DFT results

- TaN(10-10) (P-62m) on a hexagonal Al₅C₃N(0001) substrate: r2SCAN+rVV10 (remark: this method failed a lab check: work of separation) W_sep 2.52 J/m2
- trigonal La₂O₃(01-11) on a rhombohedral Cs₂O(0001) substrate: r2SCAN+rVV10 W_sep 0.279 J/m2, shortest interfacial contact distance 3.29 Å, dipole-induced potential shift at the interface 0.460 eV
- monoclinic SrGeO₃(100) on a hexagonal YCuO₂(10-10) substrate, coincidence cell 2: r2SCAN+rVV10 W_sep 0.785 J/m2, shortest interfacial contact distance 2.32 Å, dipole-induced potential shift at the interface -1.52 eV
- cubic PtAs₂(110) on a tetragonal CuGaSe₂(101) substrate: r2SCAN+rVV10 W_sep 1.00 J/m2, shortest interfacial contact distance 2.34 Å, dipole-induced potential shift at the interface 0.100 eV